DFT results

orthorhombic perovskite barium titanate was studied in hybrid DFT (HSE06) (remark: doubtful: it includes the strain energy of another functional's geometry), where its E<sub>f</sub> equals -3.28 eV per atom. In the lab, BaTiO3 (P4mm) shows a formation enthalpy of -394.8 kcal/mol.
Ga2ScAlO6 [C2/m] was studied in WC, where its E<sub>f</sub> equals -2.55 eV per atom.
Within SG4, ZnHg<sub>2</sub>STe<sub>2</sub> [P3m1, No. 156] is found to have an E<sub>f</sub> of -0.16 eV per atom.
MgPbS2 [Pmc21] was studied in DFT (r2SCAN), where its E<sub>f</sub> equals -1.07 eV per atom.